Computed values

NiGe2Se4 (space group P2/m), gap: HSE06, wavelength: 1550, thickness: 500 / HSE06 (with PBE's spin-orbit coupling added) / computed difference between the minimum direct and fundamental band gaps including spin–orbit coupling 0.58 eV
chalcopyrite In0.5Ga0.5P, gap: HSE06, wavelength: 1550, thickness: 500 / HSE06 (with PBE's spin-orbit coupling added) / computed difference between the minimum direct and fundamental band gaps including spin–orbit coupling 0.00 eV